Simulation summary

SbAs₃ (R3m) was studied in PW91, where its calculated band gap Eg equals 0.00 eV. Within HSE06 hybrid DFT, a nanosheet of VTiTe₄ (P2/m) (1L) is found to have a calculated band gap Eg of 0.00 eV. ordered InTe₀.₅Se₀.₅ (C2/m) was studied in revTPSS, where its calculated band gap Eg equals 0.67 eV. Mo₅W (C2/m) was studied in DFT (PBEsol), where its calculated band gap Eg equals 0.00 eV.